Computed values

Formula	Space group	Method	Wavenumber of the lowest-lying optical phonon at the Brillouin zone centre (negative if imaginary) [cm⁻¹]
MgHgO2	R-3m	MACE-MPA-0 (machine-learned potential)	133.2